Simulation summary

| compound | space group | functional | K0 [GPa] |
|---|---|---|---|
| ordered Hg0.5Zn0.5S | #156 | DFT (LDA) | 80 |